1. monoclinic Pt$_{5}$Ga in C2/m: r²SCAN average distance from the Ga site to its 12 nearest neighbors 2.743 Å
2. monoclinic In$_{5}$Ga in C2/m: GGA-PBEsol average distance from the Ga site to its 12 nearest neighbors 3.255 Å